Relaxed structures from a DFT study of Ta on Fe's site at the 1/2⟨111⟩ screw dislocation in Fe (Im-3m)

They can include metastable forms and reference structures, such as a clean host or a free molecule. Learned potentials proposed many of the starting structures, and made any amorphous part.

The defect in the dipole's cell (Fe404Ta, net moment 918.1 μB), relaxed in RPBE with the first 222 atoms held:
405
Lattice="17.6012 -18.291 1.1845 17.6012 18.291 -1.1845 0 0 7.4357" pbc="T T T"
Fe 18.175 15.226 -0.95
Fe 10.001 9.145 -0.533
Fe 13.5 7.113 -0.365
Fe 16.994 9.142 -0.29
Fe 20.509 11.158 -0.287
Fe 16.999 5.085 -0.235
Fe 16.999 13.2 -0.214
Fe 20.507 15.203 -0.15
Fe 5.326 5.087 -0.002
Fe 13.578 -1.058 0.101
Fe 8.832 3.096 0.226
Fe 8.832 7.13 0.232
Fe 4.082 -1.06 0.307
Fe 10.033 -3.1 0.448
Fe 12.335 9.144 0.402
Fe 10.02 -7.131 0.517
Fe 12.337 5.082 0.456
Fe 15.829 7.112 0.529
Fe 19.336 9.142 0.537
Fe 15.829 11.173 0.539
Fe 22.871 11.155 0.459
Fe 7.635 1 0.646
Fe 19.335 13.184 0.61
Fe 4.149 3.038 0.658
Fe 15.845 3.043 0.66
Fe 6.449 -5.12 0.797
Fe 12.371 0.982 0.752
Fe 15.905 -1.037 0.896
Fe 6.41 -1.088 1.049
Fe 7.658 5.109 0.974
Fe 19.435 -11.172 1.117
Fe 15.928 -9.142 1.119
Fe 19.435 -7.112 1.126
Fe 15.928 -5.101 1.067
Fe 12.411 -3.106 1.088
Fe 12.393 -7.132 1.207
Fe 11.17 7.123 1.181
Fe 22.929 -9.143 1.254
Fe 2.956 0.995 1.304
Fe 11.175 3.049 1.299
Fe 14.663 9.142 1.315
Fe 8.831 -5.116 1.43
Fe 8.832 -1.082 1.44
Fe 14.667 5.076 1.375
Fe 18.164 7.119 1.379
Fe 18.164 11.166 1.39
Fe 21.682 13.169 1.386
Fe 18.175 15.226 1.529
Fe 14.706 0.994 1.598
Fe 6.487 3.052 1.626
Fe 5.251 -3.109 1.784
Fe 14.756 -3.084 1.84
Fe 11.251 -1.086 1.834
Fe 18.265 -13.2 1.869
Fe 18.27 -9.142 1.946
Fe 18.265 -5.085 1.89
Fe 10.001 9.145 1.945
Fe 21.764 -11.173 2.012
Fe 14.754 -7.127 1.953
Fe 1.757 -1.038 1.991
Fe 10.005 5.107 1.962
Fe 11.213 -5.118 2.063
Fe 13.5 7.113 2.113
Fe 25.263 -9.144 2.189
Fe 5.29 0.982 2.15
Fe 16.999 5.085 2.244
Fe 16.994 9.142 2.188
Fe 20.509 11.158 2.192
Fe 7.643 -7.132 2.333
Fe 10.025 0.998 2.265
Fe 13.513 3.035 2.261
Fe 16.999 13.2 2.265
Fe 20.507 15.203 2.328
Fe 7.629 -3.101 2.423
Fe 5.326 5.086 2.477
Fe 17.088 -3.061 2.639
Fe 13.578 -1.058 2.58
Fe 20.597 -13.209 2.74
Fe 17.101 -11.165 2.743
Fe 8.832 3.096 2.705
Fe 8.832 7.13 2.711
Fe 20.601 -9.142 2.82
Fe 17.1 -7.119 2.755
Fe 13.581 -5.117 2.77
Fe 4.082 -1.06 2.785
Fe 24.094 -11.165 2.946
Fe 10.033 -3.1 2.927
Fe 12.337 5.082 2.934
Fe 12.335 9.143 2.881
Fe 22.871 11.155 2.938
Fe 10.02 -7.131 2.995
Fe 15.829 7.112 3.008
Fe 19.336 9.142 3.016
Fe 15.829 11.173 3.018
Fe 7.635 1 3.124
Fe 4.149 3.038 3.136
Fe 15.845 3.043 3.138
Fe 19.335 13.184 3.089
Fe 12.371 0.982 3.231
Fe 6.449 -5.12 3.276
Fe 19.419 -15.244 3.441
Fe 15.905 -1.037 3.375
Fe 15.928 -5.101 3.546
Fe 6.41 -1.088 3.527
Fe 7.658 5.109 3.453
Fe 19.435 -11.172 3.595
Fe 15.928 -9.142 3.596
Fe 19.435 -7.112 3.605
Fe 12.411 -3.106 3.567
Fe 22.929 -9.143 3.732
Fe 12.393 -7.132 3.685
Fe 11.17 7.123 3.659
Fe 2.956 0.995 3.783
Fe 11.175 3.049 3.777
Fe 14.663 9.142 3.793
Fe 8.831 -5.116 3.909
Fe 8.831 -1.082 3.919
Fe 14.667 5.076 3.853
Fe 18.164 7.119 3.858
Fe 18.164 11.166 3.868
Fe 21.682 13.169 3.865
Fe 18.175 15.226 4.007
Fe 14.706 0.994 4.076
Fe 6.487 3.052 4.104
Fe 18.265 -13.2 4.348
Fe 5.251 -3.109 4.263
Fe 14.755 -3.084 4.319
Fe 11.251 -1.086 4.313
Fe 18.27 -9.142 4.425
Fe 14.754 -7.127 4.431
Fe 18.265 -5.085 4.37
Fe 10.005 5.107 4.44
Fe 10.001 9.145 4.424
Fe 21.764 -11.173 4.492
Fe 11.213 -5.118 4.542
Fe 1.757 -1.038 4.47
Fe 5.29 0.982 4.629
Fe 13.5 7.113 4.592
Fe 25.263 -9.144 4.668
Fe 10.025 0.998 4.744
Fe 13.513 3.035 4.74
Fe 16.999 5.085 4.722
Fe 16.994 9.142 4.667
Fe 20.509 11.158 4.67
Fe 16.999 13.2 4.744
Fe 7.643 -7.132 4.812
Fe 20.507 15.203 4.807
Fe 7.629 -3.101 4.901
Fe 5.326 5.087 4.956
Fe 17.088 -3.061 5.119
Fe 13.578 -1.058 5.058
Fe 20.597 -13.209 5.218
Fe 17.1 -11.165 5.223
Fe 17.1 -7.119 5.234
Fe 13.581 -5.117 5.249
Fe 8.832 3.096 5.183
Fe 8.832 7.13 5.19
Fe 20.601 -9.142 5.298
Fe 4.082 -1.06 5.263
Fe 24.094 -11.165 5.425
Fe 10.033 -3.1 5.405
Fe 12.337 5.082 5.413
Fe 12.335 9.144 5.36
Fe 22.871 11.155 5.416
Fe 10.02 -7.131 5.474
Fe 15.829 7.112 5.486
Fe 19.336 9.142 5.494
Fe 15.829 11.173 5.496
Fe 7.635 1 5.603
Fe 4.149 3.038 5.614
Fe 15.845 3.043 5.617
Fe 19.335 13.184 5.568
Fe 12.371 0.982 5.71
Fe 6.449 -5.12 5.755
Fe 19.419 -15.244 5.918
Fe 15.905 -1.037 5.853
Fe 7.658 5.109 5.932
Fe 15.928 -5.101 6.024
Fe 12.411 -3.106 6.045
Fe 6.41 -1.088 6.005
Fe 19.435 -11.172 6.074
Fe 15.928 -9.142 6.075
Fe 19.435 -7.112 6.084
Fe 11.17 7.123 6.138
Fe 22.929 -9.143 6.211
Fe 12.393 -7.132 6.164
Fe 2.956 0.995 6.262
Fe 11.175 3.049 6.256
Fe 14.667 5.076 6.332
Fe 18.164 7.119 6.337
Fe 14.663 9.142 6.272
Fe 18.164 11.166 6.347
Fe 21.682 13.169 6.343
Fe 8.831 -5.116 6.387
Fe 8.831 -1.082 6.398
Fe 14.706 0.994 6.555
Fe 6.487 3.052 6.583
Fe 5.251 -3.109 6.742
Fe 18.265 -13.2 6.825
Fe 18.265 -5.085 6.848
Fe 14.755 -3.084 6.796
Fe 11.251 -1.086 6.792
Fe 18.27 -9.142 6.903
Fe 14.754 -7.127 6.91
Fe 1.757 -1.038 6.949
Fe 10.005 5.107 6.919
Fe 21.764 -11.173 6.969
Fe 11.213 -5.118 7.021
Fe 25.263 -9.144 7.146
Fe 5.29 0.982 7.108
Fe 10.025 0.998 7.223
Fe 13.513 3.035 7.219
Fe 7.643 -7.132 7.291
Fe 7.629 -3.101 7.38
Fe 17.088 -3.061 7.596
Fe 20.597 -13.209 7.696
Fe 17.1 -11.165 7.701
Fe 17.1 -7.119 7.711
Fe 13.581 -5.117 7.726
Fe 20.601 -9.142 7.776
Fe 24.094 -11.165 7.903
Fe 19.419 -15.244 8.397
Fe 24.058 9.147 -0.444
Fe 13.502 11.172 -0.356
Fe 20.509 7.129 -0.297
Fe 20.501 3.087 -0.187
Fe 17.031 1.014 -0.054
Fe 30.027 3.116 -0.126
Fe 17.038 17.275 -0.003
Ta 26.434 1.064 0.218
Fe 26.433 5.124 0.226
Fe 24.083 -3.063 0.358
Fe 32.314 -0.998 0.353
Fe 22.869 7.136 0.45
Fe 24.093 -7.125 0.475
Fe 28.924 1.081 0.616
Fe 22.841 3.113 0.564
Fe 19.333 5.103 0.588
Fe 27.608 -5.117 0.682
Fe 15.848 15.243 0.695
Fe 19.355 1.037 0.756
Fe 22.885 -0.99 0.903
Fe 28.82 5.127 0.859
Fe 15.932 -13.182 1.046
Fe 19.418 -3.044 0.995
Fe 31.121 -3.043 1
Fe 27.669 -1.054 1.019
Fe 25.244 7.137 1.138
Fe 12.396 -11.151 1.195
Fe 22.925 -5.087 1.2
Fe 25.202 3.142 1.23
Fe 11.171 11.163 1.189
Fe 21.69 9.146 1.313
Fe 8.832 -9.143 1.42
Fe 26.433 -7.133 1.424
Fe 26.433 -3.11 1.431
Fe 31.207 1.06 1.361
Fe 21.677 5.123 1.364
Fe 14.67 13.208 1.396
Fe 18.174 3.062 1.493
Fe 21.679 1.058 1.55
Fe 18.233 -17.275 1.662
Fe 29.942 -5.092 1.658
Fe 18.228 -1.014 1.707
Fe 27.642 3.119 1.718
Fe 14.766 -15.2 1.809
Fe 27.623 7.138 1.801
Fe 14.756 -11.156 1.942
Fe 21.748 -3.038 1.872
Fe 25.241 -1.019 1.874
Fe 21.763 -7.114 2.021
Fe 29.988 -0.99 1.991
Fe 24.058 9.148 2.034
Fe 11.207 -9.142 2.1
Fe 33.522 1.039 2.15
Fe 24.04 5.135 2.075
Fe 13.502 11.171 2.122
Fe 25.257 -5.114 2.173
Fe 20.507 7.131 2.182
Fe 24.014 1.087 2.285
Fe 20.506 3.085 2.291
Fe 17.033 1.014 2.424
Fe 30.017 3.112 2.353
Fe 28.785 -3.064 2.515
Fe 20.556 -0.995 2.534
Fe 17.038 17.275 2.476
Fe 17.093 -15.224 2.607
Fe 13.586 -13.167 2.749
Fe 26.433 5.127 2.705
Fe 13.575 -9.141 2.821
Fe 20.595 -5.078 2.758
Fe 24.086 -3.055 2.833
Fe 32.314 -0.995 2.834
Fe 26.412 1.09 2.752
Fe 22.865 7.142 2.931
Fe 24.093 -7.126 2.954
Fe 22.851 3.107 3.043
Fe 28.849 1.089 3.089
Fe 19.335 5.102 3.066
Fe 27.607 -5.113 3.161
Fe 19.357 1.037 3.234
Fe 15.847 15.244 3.173
Fe 28.82 5.129 3.335
Fe 22.892 -0.982 3.379
Fe 15.931 -13.184 3.525
Fe 19.418 -3.043 3.473
Fe 31.12 -3.041 3.48
Fe 27.631 -1.007 3.484
Fe 25.243 7.137 3.616
Fe 12.396 -11.151 3.673
Fe 22.925 -5.087 3.678
Fe 25.225 3.116 3.692
Fe 11.171 11.162 3.667
Fe 31.183 1.061 3.836
Fe 21.681 5.12 3.842
Fe 21.689 9.146 3.792
Fe 8.832 -9.143 3.899
Fe 26.433 -7.132 3.902
Fe 26.433 -3.1 3.908
Fe 14.67 13.208 3.875
Fe 21.685 1.059 4.025
Fe 18.173 3.062 3.971
Fe 18.234 -17.275 4.142
Fe 29.942 -5.091 4.136
Fe 18.226 -1.014 4.185
Fe 27.641 3.117 4.186
Fe 14.761 -15.203 4.287
Fe 21.747 -3.038 4.348
Fe 25.237 -1.005 4.348
Fe 27.623 7.138 4.28
Fe 14.756 -11.156 4.42
Fe 21.763 -7.114 4.5
Fe 29.975 -0.982 4.465
Fe 24.058 9.147 4.513
Fe 11.207 -9.141 4.578
Fe 33.51 1.038 4.625
Fe 24.047 5.127 4.551
Fe 13.502 11.171 4.6
Fe 25.259 -5.111 4.651
Fe 20.509 7.129 4.66
Fe 24.018 1.087 4.775
Fe 20.506 3.084 4.77
Fe 30.017 3.111 4.831
Fe 17.031 1.014 4.902
Fe 28.78 -3.059 4.989
Fe 20.553 -0.994 5.011
Fe 17.037 17.275 4.954
Fe 17.092 -15.225 5.086
Fe 26.451 1.089 5.119
Fe 13.585 -13.167 5.228
Fe 20.595 -5.078 5.237
Fe 26.433 5.127 5.182
Fe 13.575 -9.14 5.299
Fe 24.082 -3.06 5.308
Fe 32.311 -0.996 5.311
Fe 24.094 -7.125 5.432
Fe 22.869 7.137 5.408
Fe 22.851 3.109 5.521
Fe 19.334 5.102 5.545
Fe 27.608 -5.115 5.639
Fe 28.854 1.09 5.58
Fe 19.346 1.037 5.71
Fe 15.847 15.243 5.652
Fe 28.826 5.138 5.811
Fe 22.88 -0.989 5.853
Fe 15.931 -13.183 6.003
Fe 19.417 -3.044 5.951
Fe 31.119 -3.041 5.956
Fe 27.627 -1.02 5.961
Fe 25.243 7.136 6.095
Fe 11.171 11.162 6.146
Fe 12.4 -11.145 6.15
Fe 22.925 -5.087 6.156
Fe 25.225 3.119 6.16
Fe 31.189 1.06 6.311
Fe 21.68 5.12 6.32
Fe 21.69 9.145 6.27
Fe 8.832 -9.143 6.377
Fe 26.433 -7.133 6.381
Fe 26.432 -3.11 6.386
Fe 14.669 13.208 6.353
Fe 21.662 1.059 6.5
Fe 18.172 3.063 6.45
Fe 18.231 -17.275 6.62
Fe 29.942 -5.092 6.614
Fe 27.665 3.143 6.648
Fe 18.227 -1.014 6.664
Fe 14.761 -15.202 6.766
Fe 21.746 -3.039 6.828
Fe 25.201 -1.049 6.813
Fe 27.622 7.138 6.759
Fe 14.758 -11.154 6.899
Fe 29.983 -0.991 6.94
Fe 21.763 -7.114 6.978
Fe 24.047 5.125 7.027
Fe 11.207 -9.141 7.057
Fe 25.258 -5.114 7.13
Fe 33.512 1.038 7.104
Fe 23.946 1.08 7.248
Fe 28.785 -3.067 7.464
Fe 20.552 -0.997 7.492
Fe 17.091 -15.225 7.564
Fe 13.589 -13.164 7.705
Fe 20.596 -5.078 7.716
Fe 13.575 -9.14 7.778

The defect in the dipole's cell (Fe404Ta, net moment 918.5 μB), relaxed in RPBE with the first 222 atoms held:
405
Lattice="17.6012 -18.291 1.1845 17.6012 18.291 -1.1845 0 0 7.4357" pbc="T T T"
Fe 18.175 15.226 -0.95
Fe 10.001 9.145 -0.533
Fe 13.5 7.113 -0.365
Fe 13.5 11.173 -0.357
Fe 16.994 9.142 -0.29
Fe 16.999 13.2 -0.214
Fe 17.034 1.014 -0.053
Fe 20.507 15.203 -0.15
Fe 5.326 5.087 -0.002
Fe 17.035 17.276 -0.006
Fe 13.578 -1.058 0.101
Fe 8.832 3.096 0.226
Fe 8.832 7.13 0.232
Fe 4.082 -1.06 0.307
Fe 10.033 -3.1 0.448
Fe 12.335 9.144 0.402
Fe 24.094 -7.122 0.476
Fe 12.337 5.082 0.456
Fe 15.829 7.112 0.529
Fe 15.829 11.173 0.539
Fe 7.635 1 0.646
Fe 19.335 13.184 0.61
Fe 27.606 -5.108 0.683
Fe 4.149 3.038 0.658
Fe 15.845 3.043 0.66
Fe 15.845 15.245 0.694
Fe 12.371 0.982 0.752
Fe 15.905 -1.037 0.896
Fe 19.419 -3.043 0.995
Fe 6.41 -1.088 1.049
Fe 7.658 5.109 0.974
Fe 19.435 -11.172 1.117
Fe 19.435 -7.112 1.126
Fe 15.928 -5.101 1.067
Fe 12.411 -3.106 1.088
Fe 22.927 -5.081 1.2
Fe 11.17 7.123 1.181
Fe 11.17 11.165 1.188
Fe 22.929 -9.143 1.254
Fe 2.956 0.995 1.304
Fe 11.175 3.049 1.299
Fe 14.663 9.142 1.315
Fe 26.432 -7.129 1.424
Fe 8.832 -1.082 1.44
Fe 14.667 5.076 1.375
Fe 18.164 11.166 1.39
Fe 14.668 13.21 1.395
Fe 18.175 15.226 1.529
Fe 14.706 0.994 1.598
Fe 6.487 3.052 1.626
Fe 18.23 -17.275 1.661
Fe 29.938 -5.086 1.658
Fe 18.229 -1.014 1.708
Fe 5.251 -3.109 1.784
Fe 14.756 -3.084 1.84
Fe 11.251 -1.086 1.834
Fe 18.27 -9.142 1.946
Fe 18.265 -5.085 1.89
Fe 10.001 9.145 1.945
Fe 21.764 -11.173 2.012
Fe 21.764 -7.112 2.022
Fe 1.757 -1.038 1.991
Fe 10.005 5.107 1.962
Fe 13.5 7.113 2.113
Fe 13.5 11.173 2.122
Fe 25.263 -9.144 2.189
Fe 25.259 -5.106 2.173
Fe 5.29 0.982 2.15
Fe 16.994 9.142 2.188
Fe 10.025 0.998 2.265
Fe 13.513 3.035 2.261
Fe 16.999 13.2 2.265
Fe 20.507 15.203 2.328
Fe 7.629 -3.101 2.423
Fe 17.034 1.014 2.425
Fe 5.326 5.086 2.477
Fe 17.035 17.276 2.473
Fe 17.088 -3.061 2.639
Fe 13.578 -1.058 2.58
Fe 20.597 -13.209 2.74
Fe 8.832 3.096 2.705
Fe 8.832 7.13 2.711
Fe 20.601 -9.142 2.82
Fe 17.1 -7.119 2.755
Fe 20.597 -5.076 2.76
Fe 4.082 -1.06 2.785
Fe 24.094 -11.165 2.946
Fe 10.033 -3.1 2.927
Fe 12.337 5.082 2.934
Fe 12.335 9.143 2.881
Fe 24.094 -7.122 2.954
Fe 15.829 7.112 3.008
Fe 15.829 11.173 3.018
Fe 7.635 1 3.124
Fe 4.149 3.038 3.136
Fe 15.845 3.043 3.138
Fe 19.335 13.184 3.089
Fe 27.606 -5.108 3.161
Fe 12.371 0.982 3.231
Fe 15.845 15.245 3.172
Fe 19.419 -15.244 3.441
Fe 15.905 -1.037 3.375
Fe 15.928 -5.101 3.546
Fe 19.419 -3.043 3.475
Fe 6.41 -1.088 3.527
Fe 7.658 5.109 3.453
Fe 19.435 -11.172 3.595
Fe 19.435 -7.112 3.605
Fe 12.411 -3.106 3.567
Fe 22.929 -9.143 3.732
Fe 22.927 -5.082 3.679
Fe 11.17 7.123 3.659
Fe 11.17 11.165 3.667
Fe 2.956 0.995 3.783
Fe 11.175 3.049 3.777
Fe 14.663 9.142 3.793
Fe 26.432 -7.13 3.903
Fe 8.831 -1.082 3.919
Fe 14.667 5.076 3.853
Fe 18.164 11.166 3.868
Fe 14.668 13.21 3.874
Fe 18.175 15.226 4.007
Fe 18.23 -17.275 4.14
Fe 29.938 -5.086 4.137
Fe 14.706 0.994 4.076
Fe 6.487 3.052 4.104
Fe 18.229 -1.014 4.188
Fe 5.251 -3.109 4.263
Fe 14.755 -3.084 4.319
Fe 11.251 -1.086 4.313
Fe 18.27 -9.142 4.425
Fe 18.265 -5.085 4.37
Fe 10.005 5.107 4.44
Fe 10.001 9.145 4.424
Fe 21.764 -11.173 4.492
Fe 21.764 -7.112 4.5
Fe 1.757 -1.038 4.47
Fe 5.29 0.982 4.629
Fe 13.5 7.113 4.592
Fe 13.5 11.173 4.6
Fe 25.263 -9.144 4.668
Fe 25.259 -5.106 4.652
Fe 10.025 0.998 4.744
Fe 13.513 3.035 4.74
Fe 16.994 9.142 4.667
Fe 16.999 13.2 4.744
Fe 20.507 15.203 4.807
Fe 7.629 -3.101 4.901
Fe 17.034 1.014 4.904
Fe 5.326 5.087 4.956
Fe 17.035 17.276 4.952
Fe 17.088 -3.061 5.119
Fe 13.578 -1.058 5.058
Fe 20.597 -13.209 5.218
Fe 17.1 -7.119 5.234
Fe 20.597 -5.076 5.237
Fe 8.832 3.096 5.183
Fe 8.832 7.13 5.19
Fe 20.601 -9.142 5.298
Fe 4.082 -1.06 5.263
Fe 24.094 -11.165 5.425
Fe 24.094 -7.122 5.433
Fe 10.033 -3.1 5.405
Fe 12.337 5.082 5.413
Fe 12.335 9.144 5.36
Fe 15.829 7.112 5.486
Fe 15.829 11.173 5.496
Fe 27.606 -5.108 5.639
Fe 7.635 1 5.603
Fe 4.149 3.038 5.614
Fe 15.845 3.043 5.617
Fe 19.335 13.184 5.568
Fe 12.371 0.982 5.71
Fe 15.845 15.244 5.651
Fe 19.419 -15.244 5.918
Fe 15.905 -1.037 5.853
Fe 7.658 5.109 5.932
Fe 15.928 -5.101 6.024
Fe 12.411 -3.106 6.045
Fe 19.419 -3.043 5.954
Fe 6.41 -1.088 6.005
Fe 19.435 -11.172 6.074
Fe 19.435 -7.112 6.084
Fe 11.17 7.123 6.138
Fe 11.17 11.165 6.146
Fe 22.929 -9.143 6.211
Fe 22.927 -5.081 6.158
Fe 2.956 0.995 6.262
Fe 11.175 3.049 6.256
Fe 14.667 5.076 6.332
Fe 14.663 9.142 6.272
Fe 18.164 11.166 6.347
Fe 26.432 -7.129 6.381
Fe 8.831 -1.082 6.398
Fe 14.668 13.21 6.353
Fe 18.23 -17.275 6.618
Fe 29.938 -5.086 6.615
Fe 14.706 0.994 6.555
Fe 6.487 3.052 6.583
Fe 5.251 -3.109 6.742
Fe 18.229 -1.014 6.666
Fe 18.265 -5.085 6.848
Fe 14.755 -3.084 6.796
Fe 11.251 -1.086 6.792
Fe 18.27 -9.142 6.903
Fe 1.757 -1.038 6.949
Fe 10.005 5.107 6.919
Fe 21.764 -11.173 6.969
Fe 21.764 -7.112 6.978
Fe 25.263 -9.144 7.146
Fe 25.259 -5.106 7.131
Fe 5.29 0.982 7.108
Fe 10.025 0.998 7.223
Fe 13.513 3.035 7.219
Fe 7.629 -3.101 7.38
Fe 17.088 -3.061 7.596
Fe 20.597 -13.209 7.696
Fe 17.1 -7.119 7.711
Fe 20.597 -5.076 7.716
Fe 20.601 -9.142 7.776
Fe 24.094 -11.165 7.903
Fe 19.419 -15.244 8.397
Fe 24.053 9.153 -0.445
Fe 20.5 7.131 -0.3
Fe 20.508 11.16 -0.286
Fe 20.499 3.08 -0.186
Fe 16.995 5.085 -0.236
Fe 30.028 3.1 -0.13
Fe 26.433 1.071 0.215
Ta 26.434 5.114 0.223
Fe 24.088 -3.051 0.357
Fe 32.311 -0.997 0.351
Fe 22.856 7.14 0.447
Fe 10.021 -7.123 0.516
Fe 19.332 9.144 0.537
Fe 22.868 11.16 0.461
Fe 28.862 1.075 0.604
Fe 22.839 3.097 0.567
Fe 19.329 5.101 0.585
Fe 6.448 -5.117 0.798
Fe 19.356 1.035 0.759
Fe 22.889 -0.987 0.904
Fe 28.886 5.119 0.87
Fe 15.936 -13.185 1.049
Fe 31.117 -3.04 0.998
Fe 27.632 -1.006 1.012
Fe 15.932 -9.14 1.119
Fe 12.409 -11.148 1.196
Fe 12.396 -7.127 1.204
Fe 25.2 3.05 1.236
Fe 25.212 7.18 1.159
Fe 31.189 1.055 1.349
Fe 21.683 9.149 1.313
Fe 8.832 -9.135 1.419
Fe 8.831 -5.113 1.43
Fe 26.433 -3.099 1.43
Fe 21.674 5.116 1.361
Fe 18.161 7.119 1.378
Fe 21.68 13.172 1.387
Fe 18.173 3.061 1.493
Fe 21.679 1.053 1.555
Fe 27.648 3.078 1.714
Fe 14.767 -15.207 1.807
Fe 27.631 7.147 1.805
Fe 18.27 -13.2 1.871
Fe 14.765 -11.154 1.944
Fe 21.75 -3.037 1.874
Fe 25.238 -1.006 1.867
Fe 14.756 -7.125 1.952
Fe 29.979 -0.989 1.983
Fe 24.046 9.164 2.04
Fe 11.212 -9.136 2.099
Fe 11.214 -5.115 2.062
Fe 33.511 1.037 2.144
Fe 24.043 5.117 2.068
Fe 16.997 5.085 2.242
Fe 20.505 7.129 2.179
Fe 20.507 11.161 2.193
Fe 7.642 -7.124 2.333
Fe 24.005 1.067 2.308
Fe 20.503 3.082 2.292
Fe 30.023 3.101 2.351
Fe 28.779 -3.055 2.51
Fe 20.556 -0.997 2.537
Fe 17.094 -15.227 2.607
Fe 17.105 -11.165 2.746
Fe 26.434 1.068 2.696
Fe 26.427 5.114 2.747
Fe 13.611 -13.171 2.756
Fe 13.579 -9.139 2.822
Fe 13.583 -5.115 2.768
Fe 24.088 -3.052 2.835
Fe 32.311 -0.997 2.829
Fe 22.865 7.135 2.926
Fe 22.864 11.166 2.942
Fe 10.022 -7.125 2.995
Fe 22.847 3.1 3.046
Fe 19.333 9.143 3.015
Fe 28.861 1.076 3.081
Fe 19.331 5.101 3.063
Fe 19.357 1.036 3.238
Fe 6.448 -5.117 3.277
Fe 28.823 5.118 3.338
Fe 22.888 -0.99 3.384
Fe 15.945 -13.185 3.53
Fe 31.117 -3.041 3.477
Fe 27.632 -1.006 3.491
Fe 15.931 -9.141 3.598
Fe 25.239 7.141 3.621
Fe 12.401 -11.152 3.676
Fe 12.396 -7.127 3.682
Fe 25.225 3.086 3.694
Fe 31.188 1.055 3.827
Fe 21.677 5.116 3.836
Fe 21.687 9.147 3.791
Fe 8.832 -9.135 3.9
Fe 8.831 -5.113 3.909
Fe 26.433 -3.098 3.909
Fe 18.16 7.119 3.856
Fe 21.68 13.173 3.866
Fe 21.68 1.053 4.033
Fe 18.171 3.061 3.971
Fe 27.643 3.086 4.179
Fe 14.765 -15.205 4.287
Fe 18.27 -13.2 4.35
Fe 25.237 -1.004 4.345
Fe 27.628 7.142 4.273
Fe 14.761 -11.157 4.423
Fe 14.757 -7.125 4.43
Fe 21.75 -3.037 4.352
Fe 11.215 -5.114 4.54
Fe 29.98 -0.99 4.46
Fe 24.044 5.116 4.546
Fe 24.054 9.153 4.515
Fe 11.211 -9.136 4.575
Fe 33.51 1.037 4.622
Fe 16.995 5.085 4.72
Fe 20.504 7.128 4.657
Fe 20.508 11.16 4.672
Fe 7.641 -7.125 4.812
Fe 24.008 1.074 4.782
Fe 20.501 3.083 4.77
Fe 30.02 3.103 4.827
Fe 28.778 -3.055 4.988
Fe 20.556 -0.997 5.016
Fe 17.094 -15.226 5.086
Fe 26.44 5.114 5.134
Fe 13.589 -13.171 5.232
Fe 17.104 -11.165 5.225
Fe 13.583 -5.114 5.247
Fe 26.432 1.068 5.17
Fe 13.578 -9.139 5.3
Fe 24.088 -3.051 5.314
Fe 32.311 -0.998 5.308
Fe 22.864 7.136 5.403
Fe 22.868 11.161 5.419
Fe 10.022 -7.124 5.473
Fe 22.844 3.098 5.522
Fe 19.32 5.101 5.539
Fe 19.333 9.143 5.493
Fe 28.863 1.069 5.555
Fe 19.356 1.035 5.716
Fe 6.448 -5.117 5.756
Fe 28.825 5.119 5.814
Fe 22.889 -0.988 5.861
Fe 15.935 -13.185 6.006
Fe 31.117 -3.04 5.955
Fe 27.63 -1.008 5.969
Fe 15.931 -9.141 6.076
Fe 25.236 7.147 6.089
Fe 12.4 -11.152 6.153
Fe 12.4 -7.121 6.159
Fe 25.219 3.077 6.159
Fe 31.189 1.055 6.305
Fe 21.655 5.116 6.312
Fe 18.159 7.12 6.335
Fe 21.686 9.147 6.269
Fe 21.681 13.172 6.344
Fe 8.832 -9.136 6.375
Fe 8.831 -5.113 6.387
Fe 26.432 -3.099 6.387
Fe 21.68 1.053 6.511
Fe 18.171 3.061 6.45
Fe 27.666 3.048 6.637
Fe 27.656 7.183 6.735
Fe 14.763 -15.205 6.764
Fe 18.268 -13.2 6.828
Fe 21.75 -3.037 6.831
Fe 25.237 -1.004 6.824
Fe 14.76 -11.156 6.901
Fe 14.757 -7.125 6.909
Fe 29.978 -0.988 6.94
Fe 11.219 -9.124 7.05
Fe 11.214 -5.114 7.02
Fe 23.983 5.118 7.014
Fe 33.511 1.037 7.1
Fe 7.642 -7.126 7.291
Fe 24.006 1.073 7.258
Fe 28.779 -3.055 7.467
Fe 20.556 -0.996 7.494
Fe 17.092 -15.226 7.564
Fe 13.592 -13.17 7.708
Fe 17.104 -11.165 7.703
Fe 13.583 -5.114 7.725
Fe 13.582 -9.137 7.778
